Calculated properties

Within r²SCAN+rVV10, Ca adatom on a free-standing 1T-HfS2 monolayer containing a single top-layer S vacancy (remark: this method missed its lab check) is found to have a transition-state energy for penetration relative to the free atom of -0.33 eV, a transition-state energy for passing through the sheet, relative to bulk Ca of 1.91 eV and an energy at the top of the pass-through path measured from the adatom state on the pristine monolayer of 3.35 eV.
one Se atom on free-standing graphene with an O-substituted divacancy (4 rim atoms replaced) was studied in HSE06-D3(BJ) on r²SCAN+rVV10 geometries (remark: r2SCAN+rVV10 missed the one such barrier measured; bonds of the sheet break open; partly strain, at r2SCAN+rVV10's lattice constant), where its transition-state energy for permeation relative to the free atom equals 1.04 eV.